Simulation summary

According to scalar-relativistic LDA, an isolated pair of neutral Be and Xe atoms (lowest electronic state found, head-on collision, by centre-of-mass energy) (remark: not checked against measurements) has a minimum approach distance at an energy of 1 eV of 2.251 Å, a minimum approach distance at an energy of 3 eV of 1.871 Å, a minimum approach distance at an energy of 10 eV of 1.498 Å, a minimum approach distance at an energy of 30 eV of 1.189 Å, a minimum approach distance at an energy of 100 eV of 0.852 Å and a minimum approach distance at an energy of 300 eV of 0.602 Å.
According to scalar-relativistic MP2, the B–Si pair (neutral atoms, isolated) (b = 0 trajectory on the lowest electronic state found, as a function of relative translational energy) (remark: not checked against measurements) has a minimum approach distance at an energy of 10 eV of 1.178 Å, a minimum approach distance at an energy of 30 eV of 0.935 Å, a minimum approach distance at an energy of 100 eV of 0.647 Å, a minimum approach distance at an energy of 300 eV of 0.4468 Å, a minimum approach distance at an energy of 1000 eV of 0.2684 Å and a minimum approach distance at an energy of 3000 eV of 0.1447 Å.
According to scalar-relativistic ωB97M-V, an isolated pair of neutral Ne and Br atoms (lowest electronic state found, head-on collision, by centre-of-mass energy) (remark: not checked against measurements) has a minimum approach distance at an energy of 1 eV of 2.072 Å, a minimum approach distance at an energy of 3 eV of 1.785 Å, a minimum approach distance at an energy of 10 eV of 1.452 Å, a minimum approach distance at an energy of 30 eV of 1.149 Å, a minimum approach distance at an energy of 100 eV of 0.880 Å and a minimum approach distance at an energy of 300 eV of 0.667 Å.
At the scalar-relativistic LDA level, the Rb–Ta pair (neutral atoms, isolated) (b = 0 trajectory on the lowest electronic state found, as a function of relative translational energy) (remark: not checked against measurements; lacks spin-orbit coupling, which matters here) shows a minimum approach distance at an energy of 1 eV of 2.183 Å, a minimum approach distance at an energy of 3 eV of 1.987 Å, a minimum approach distance at an energy of 10 eV of 1.729 Å, a minimum approach distance at an energy of 30 eV of 1.474 Å and a minimum approach distance at an energy of 100 eV of 1.182 Å.
According to scalar-relativistic PBE0, the Xe–Cs pair (neutral atoms, isolated) (b = 0 trajectory on the lowest electronic state found, as a function of relative translational energy) (remark: not checked against measurements) has a minimum approach distance at an energy of 1000 eV of 0.756 Å and a minimum approach distance at an energy of 3000 eV of 0.540 Å.
At the scalar-relativistic r²SCAN level, the La–Hf pair (neutral atoms, isolated) (b = 0 trajectory on the lowest electronic state found, as a function of relative translational energy) (remark: not checked against measurements) shows a minimum approach distance at an energy of 300 eV of 0.999 Å, a minimum approach distance at an energy of 1000 eV of 0.749 Å and a minimum approach distance at an energy of 3000 eV of 0.554 Å.
According to scalar-relativistic r²SCAN, the Al–Sc pair (neutral atoms, isolated) (b = 0 trajectory on the lowest electronic state found, as a function of relative translational energy) (remark: not checked against measurements) has a minimum approach distance at an energy of 1 eV of 1.946 Å, a minimum approach distance at an energy of 3 eV of 1.773 Å, a minimum approach distance at an energy of 10 eV of 1.474 Å, a minimum approach distance at an energy of 30 eV of 1.211 Å, a minimum approach distance at an energy of 100 eV of 0.928 Å and a minimum approach distance at an energy of 300 eV of 0.647 Å.
According to scalar-relativistic ωB97M-V, the Ne–Ir pair (neutral atoms, isolated) (b = 0 trajectory on the lowest electronic state found, as a function of relative translational energy) (remark: not checked against measurements) has a minimum approach distance at an energy of 300 eV of 0.732 Å, a minimum approach distance at an energy of 1000 eV of 0.521 Å and a minimum approach distance at an energy of 3000 eV of 0.3563 Å.
At the scalar-relativistic LDA level, the As–Ag pair (neutral atoms, isolated) (b = 0 trajectory on the lowest electronic state found, as a function of relative translational energy) (remark: not checked against measurements) shows a minimum approach distance at an energy of 1 eV of 1.810 Å, a minimum approach distance at an energy of 3 eV of 1.725 Å, a minimum approach distance at an energy of 10 eV of 1.561 Å, a minimum approach distance at an energy of 30 eV of 1.357 Å, a minimum approach distance at an energy of 100 eV of 1.111 Å and a minimum approach distance at an energy of 300 eV of 0.884 Å.
At the scalar-relativistic ωB97M-V level, the N–Ge pair (neutral atoms, isolated) (b = 0 trajectory on the lowest electronic state found, as a function of relative translational energy) (remark: not checked against measurements) shows a minimum approach distance at an energy of 1 eV of 1.320 Å, a minimum approach distance at an energy of 3 eV of 1.271 Å, a minimum approach distance at an energy of 10 eV of 1.163 Å, a minimum approach distance at an energy of 30 eV of 1.006 Å, a minimum approach distance at an energy of 100 eV of 0.780 Å and a minimum approach distance at an energy of 300 eV of 0.568 Å.
According to scalar-relativistic PBE0, the Pd–Tl pair (neutral atoms, isolated) (b = 0 trajectory on the lowest electronic state found, as a function of relative translational energy) (remark: not checked against measurements) has a minimum approach distance at an energy of 1000 eV of 0.754 Å and a minimum approach distance at an energy of 3000 eV of 0.554 Å.
According to scalar-relativistic Hartree-Fock, a free pair of neutral nitrogen atoms (b = 0 trajectory on the lowest electronic state found, as a function of relative translational energy) (remark: not checked against measurements) has a minimum approach distance at an energy of 1 eV of 0.866 Å, a minimum approach distance at an energy of 3 eV of 0.843 Å, a minimum approach distance at an energy of 10 eV of 0.785 Å, a minimum approach distance at an energy of 30 eV of 0.692 Å, a minimum approach distance at an energy of 100 eV of 0.548 Å and a minimum approach distance at an energy of 300 eV of 0.3877 Å.